First-principles data

* a-HfO2 substrate with 6.7 OH per nm² after the Ru(PhEt)(Et-chd) precursor has reacted with a surface O-H group to give bound O-Ru(PhEt)(Et-chd·H), reaction Ru(PhEt)(Et-chd·H)* + H2 → RuH(PhEt)* + Et-chd·H2, 1.19 nm² supercell, gas pressure 10 Pa: transition-state theory on HSE06-D3(BJ)//r²SCAN+rVV10 (remark: not checked against measurements; a lower path may exist; one patch of a glass that a learned potential made; the precursor's own reaction is doubtful; the saddle may be that of another motion) kB T² d ln k/dT for the reaction from the adsorbed state at 250 °C 1.03 eV, common logarithm of the forward reaction rate coefficient (per second, from the adsorbed state) at 250 °C 2.0, log10 of the reverse rate constant in s⁻¹ at 250 °C 10.6, log10 of the reactive sticking coefficient at 250 °C -10.5
* bare (100) face of copper, reaction Hf(NMe2)4 → Hf(NMe2)3* + NMe2* (Hf(NMe2)4 = tetrakis(dimethylamido)hafnium) at a full inhibitor layer of aniline (bound by aniline → C6H6N* + ½ H2; 3.9 per nm²), slab cell with a surface area of 1.01 nm²: r²SCAN+rVV10 (remark: an unconfirmed saddle; the inhibitors move aside, over an unknown barrier) r‡(Hf–N) for the reacting atoms 3.04 angstrom, r‡(N–Cu) for the reacting atoms 2.13 angstrom